Simulation summary

Calculations on Si₂GeN₄ (0 1 0) (P2₁/m, No. 11) (5.9 Å thick) with LDA yield a computed band gap of 1.67 eV.

Calculations on a nanosheet of W₂SSe₃ (C2/m, No. 12) (2-layer stack) with HSE06@PBE yield a computed band gap of 1.88 eV.

Calculations on MgZnSn2O6 (R3) with PBE0@PBE yield a computed band gap of 4.51 eV.

With HSE06, we obtain for YScSi₂O₇ (C2, No. 5) a computed band gap of 6.77 eV.

Calculations on the (11-20) surface of AgAl6 (R-3) (3.8 Å film) with PBEsol yield a computed band gap of 0.00 eV.

Calculations on 3C-AlN (1 1 0) (9.3 Å thick) with HSE06@PBE yield a computed band gap of 3.91 eV. In experiments on bulk AlN (zincblende, F-43m), the band gap is 5.34 eV.

Calculations on As₃P (10-11) (R-3m, No. 166) (16.2 Å thick) with LDA yield a computed band gap of 0.00 eV.

Calculations on the (001) surface of PtGe4 (P4/nbm) (9.7 Å film) with PBEsol yield a computed band gap of 0.00 eV.

With PBE+D3, we obtain for a nanosheet of BiSbSeTe₂ (C2/m, No. 12) (1-layer slab) a computed band gap of 0.83 eV.

With WC, we obtain for Al (10-11) (R-3m, No. 166) (5.8 Å thick) a computed band gap of 0.00 eV. In the lab, bulk Al (Fm-3m) shows a band gap of 0 eV (a metal, no gap).

Calculations on LaLuAl₂O₆ (I-42m, No. 121) with RPBE+D3 yield a computed band gap of 3.95 eV.

With HSE06@PBE, we obtain for the (11-20) surface of CdHgZnS3 (P3m1) (8.0 Å film) a computed band gap of 2.43 eV.